Task: estimate the EAM (force field) result for Ta$_2$WMo$_3$ (Amm2).
Answer: VRH shear modulus G 105.6 GPa, Young's modulus E in the Hill approximation 277.8 GPa, polycrystalline Poisson's ratio ν (Hill average) 0.315, speed of sound (longitudinal, polycrystalline) 5.270 km/s, transverse acoustic velocity v$_T$ in polycrystalline form 2.737 km/s and elastic Debye temperature θ$_D$ 359.2 K

Q: What does PBEsol give for the V$_{Cl}^{0}$ defect in K$_3$BaSe$_2$Cl (P4/mmm) (supercell of 28 atoms) (remark: doubtful: the moment doesn't fit the electron count, so bands are partly filled on this k-mesh)?
A: The net spin magnetic moment per cell is 0.750 μ_B and the highest spin moment of any atom is 0.009 μ_B.

Task: estimate the optB88-vdW result for the Br$_{S}$ defect in Sb$_2$STe$_2$ (R3m) (1 out of 7).
Answer: substitution energy -0.5 eV

Task: estimate the PBEsol result for the (001) facet of α-elemental chromium (9.8 Å slab) (remark: doubtful).
Answer: calculated energy gap 0.0 eV
Measurements on bulk Cr (bcc, Im-3m) find a band gap of 0 eV (a metal, no gap).

Q: What does r²SCAN give for a two-dimensional (2D) nanosheet of AlGaCl$_6$ (C2) (1 layer thick)?
A: The IP is 8.3 eV.

Task: estimate the PBEsol result for the (001) facet of PdSeS (P2$_1$/c) (11.4 Å slab).
Answer: mean nearest-neighbour distance 2.272 Å, slab thickness between the outermost nuclei 9.780 Å and minimum interatomic distance 2.071 Å

Q: What does PBEsol give for the (110) facet of Sc$_4$AlN$_5$ (I4/mmm) (8.8 Å slab)?
A: The mean nearest-neighbour distance is 2.108 Å, the slab thickness between the outermost nuclei is 6.631 Å and the minimum interatomic distance is 1.985 Å.

Task: estimate the PET-MAD-S 1.6 (machine-learned potential) result for the Sc$_{Y}$ defect (site 1 of 2) in Y$_4$HfZrO$_{10}$ (Amm2) (1 out of 8).
Answer: substitution energy 0.2 eV

Task: estimate the PBE+D3(BJ) result for WMoS$_4$ (P-6m2).
Answer: cell length a 3.151 Å and unit-cell parameter c 12.10 Å

Q: What does MACE-MPA-0+D3(BJ) (machine-learned potential) give for Se substituting for I (site 1 of 2) in 4H-CdI2 (P63mc) (1 in 16)?
A: The substitution energy is 1.3 eV.

Task: estimate the RPBE result for GaScAl$_2$O$_6$ (P2$_1$/c) (remark: doubtful: it includes the strain energy of another functional's geometry).
Answer: ΔH$_f$ -2.5 eV per atom

Task: estimate the PBEsol result for the (100) surface of FeCoTe2 (Imm2) (3.9 Å film) (remark: doubtful).
Answer: electron work function 4.4 eV

Q: What does PBEsol give for the (0001) facet of corundum-type gallium sesquioxide (9.0 Å slab)?
A: The electron affinity (EA) is 4.1 eV.
Experiment gives Ga2O3 (C2/m) an electron affinity of 4 eV.

Q: What does PBEsol give for the V$_{Ti}^{0}$ defect (8-fold site) in Ti$_5$Ge$_3$ (P6$_3$/mcm) (supercell of 32 atoms)?
A: The DOS within ~0.4 eV of E$_F$ is 0.775 states/eV per atom.

Task: estimate the r²SCAN result for the F$_{O}$ defect (site 1 of 2) in LuIn$_2$GaO$_6$ (R3) (1 out of 24) (remark: doubtful: it includes the strain energy of another functional's geometry).
Answer: substitution energy 0.4 eV

Q: What does PBE give for the F$_{O}$ defect (site 2 of 2) in orthorhombic strontium zirconium trioxide (Pnma) (F doping level: 8.33%)?
A: The cell length a is 5.890 Å, the b lattice parameter is 8.344 Å, the unit-cell parameter c is 5.825 Å, the average distance from the dopant site to its 2 nearest neighbors is 2.257 Å and the per-atom volume change ΔV/V$_0$ is 1.322 %.